1. AlN, O-B pair (O$_{N}$–B$_{Al}$), charge 0, spin 1/2, about Cs symmetry, nucleus: N with 1 B at 1.59 Å and 3 Al at 1.92 Å, 1.59 Å from the atom with the most spin, mean of 2 alike: r²SCAN on HSE06 geometries C$_Q$(¹⁴N) 1.42 MHz, site spin magnetisation (Voronoi-cell integration) 0.049 electrons